Computed values

In2Al3P2As3 (Imm2, no. 44); PBEsol; volume: 24 Å³ per atom
Ti3CuAl2 (P2/m, no. 10); PBE; volume: 16 Å³ per atom
NaYGe2O6 (P4/mmm, no. 123), at 4 GPa; PET-OMat-S (machine-learned potential); volume: 10 Å³ per atom
Na2MnNiO4 (I-4m2, no. 119), -2.4% biaxial strain in the (100) plane; PET-OMat-S (machine-learned potential); volume: 10 Å³ per atom